Calculated properties

crystal	symmetry	functional	result
tetragonal InLa5S4	No. 87	r²SCAN+rVV10	mean Bader charge (La) 1.55 e; mean Bader charge (In) -1.64 e; mean Bader charge (S) -1.53 e
monoclinic Cr2Ti2C3	No. 12	r2SCAN meta-GGA	mean Bader charge (Ti) 1.65 e; mean Bader charge (Cr) 0.98 e; mean Bader charge (C) -1.75 e